Calculations on the MnP-type RhSi(011) slab with one Pd-for-Si substitution 4.2 Å from its Si-terminated surface (axes chosen so that b < a < c) with r2SCAN+rVV10 on rescaled rev-vdW-DF2 geometries (remark: the same calculation in rev-vdW-DF2 missed its lab check on pure metals) yield a substitution energy (Pd taken from solid Pd, Si returned to solid Si) of 3.22 eV.
With rev-vdW-DF2, we obtain for Ir in place of one Al atom in the top plane of the Al-terminated NiAl(100) surface (remark: this method missed its lab check on pure metals; the clean slab may be magnetic) a substitution energy (Ir taken from solid Ir, Al returned to solid Al) of 0.07 eV.
Calculations on a single Mg-for-Si substitution 2.1 Å under the terminating Sc plane of ScSi(010) (c shortest, b longest axis (c < a < b)) with rev-vdW-DF2 (remark: this method missed its lab check on pure metals) yield a substitution energy (Mg taken from solid Mg, Si returned to solid Si) of 2.23 eV and a segregation energy (from the like site 5.4 Å deep, negative if this site is favored) of -0.20 eV.
With RPBE on r2SCAN geometries, we obtain for Ga on Ta's site in amorphous Ni50Ta50 (mean over sites) (remark: not checked against measurements; a learned potential made the glass; only 2 sites gave a value) a substitution energy (against bulk Ga and bulk Ta) of -0.51 eV.
Calculations on Zn in place of one Si atom 5.0 Å below the Si/Ti-terminated TiSi(210) surface (axes b < c < a) with r2SCAN+rVV10 on rescaled rev-vdW-DF2 geometries (remark: the same calculation in rev-vdW-DF2 missed its lab check on pure metals) yield a substitution energy (Zn taken from solid Zn, Si returned to solid Si) of 1.17 eV.
With r2SCAN, we obtain for P-for-Zr substitution in amorphous Zr41Si11N48 (average over sites) (remark: not checked against measurements; a learned potential made the glass) a substitution energy (against bulk P and bulk Zr) of 3.61 eV.
With r2SCAN+rVV10 on rescaled rev-vdW-DF2 geometries, we obtain for Ta substituted for one N atom 2.4 Å below the N-terminated ε-TaN(10-11) surface (Ta displaced from the lattice site after relaxation) (remark: the same calculation in rev-vdW-DF2 missed its lab check on pure metals; metastable, as a structure with a displaced host atom lies over 1 eV lower) a substitution energy (Ta taken from solid Ta, N returned to gaseous NH3 minus 3/2 H2) of 8.51 eV.
With r2SCAN+rVV10 on rescaled rev-vdW-DF2 geometries, we obtain for scandium incorporated at one lattice site of the silicon plane that terminates the (112) surface of tetragonal MoSi2 (remark: the same calculation in rev-vdW-DF2 missed its lab check on pure metals) a substitution energy (Sc taken from solid Sc, Si returned to solid Si) of -1.12 eV and a segregation energy (from the like site 4.4 Å deep, negative if this site is favored) of -2.03 eV.